At the r²SCAN+rVV10 level, ZnCdSn2S2Cl4 [C2/m] shows an electron effective mass of 0.70 m₀.
At the r²SCAN+rVV10 level, the (001) surface of BiAsS3 [Pnma] (19.5 Å film) shows a surface formation energy of 0.30 J/m^2.
At the DFT (r2SCAN) level, the (010) surface of ZrO2 [C2/m] (16.3 Å film) shows a surface formation energy of 1.46 J/m^2. As measured, ZrO2 (monoclinic, P21/c) has a mean surface energy of 2.9 J/m² (surface enthalpy, hydrated surface, averaged over facets, calorimetry on nanoparticles).
At the PET-MAD-S 1.6 (machine-learned potential) level, a neutral vacancy on the S sublattice (6-fold site) in tetragonal La6YS8 (lanthanum yttrium sulfide) [I4/mmm, No. 139] (30-site supercell, all Δμ = 0 relative to the elemental phases) shows a formation enthalpy of 5.41 eV.
At the r²SCAN+D3(BJ) level, Br at the Se position (3-fold site) in rhombohedral Sb3Se4 [R-3m, No. 166] (substitution level 1/16) shows a density of states within about 0.4 eV of the Fermi energy of 0.410 states/eV per atom.
At the HISS+SOC level, the (100) face of layered perovskite Sr2RuO4 [I4/mmm, No. 139] (5.7 Å thick) (remark: doubtful: it includes the strain energy of another functional's geometry) shows a surface formation energy of 1.28 J/m^2.
At the HSEsol+SOC level, the (10-10) face of hexagonal intermetallic Zr2PdAl3 [P63/mmc, No. 194] (4.6 Å thick) (remark: doubtful: it includes the strain energy of another functional's geometry) shows a surface formation energy of 1.96 J/m^2.
At the r²SCAN-L level, Ca at the Sr position in trigonal intermetallic Sr2Au3Al6 [P31m, No. 157] (substitution level 1/6) (remark: doubtful: it includes the strain energy of another functional's geometry) shows a ΔE_sub of -0.05 eV.
At the r²SCAN+D3(BJ)-ATM level, N at the As position (6-fold site) in monoclinic WAs2 (tungsten arsenide) [C2/m, No. 12] (substitution level 1/24) shows a density of states within about 0.4 eV of the Fermi energy of 0.377 states/eV per atom.
At the hybrid DFT (HSE06) level, a neutral Al-on-Te antisite (site 2 of 2) in SrAl2Te4 [Cccm] (28-atom cell, from the pure elements) (remark: doubtful: it includes the strain energy of another functional's geometry) shows a formation enthalpy of 4.02 eV.
According to rev-vdW-DF2, Au at the Pt position in monoclinic PtNiGe2 (platinum nickel germanide) [P21/m, No. 11] (x_Au = 12.5%) has a density of states within about 0.4 eV of the Fermi energy of 0.364 states/eV per atom.
According to optB88-vdW, the (001) face of tetragonal intermetallic SrIr4In6 [I-42m, No. 121] (5.0 Å thick) has an electron work function of 4.28 eV.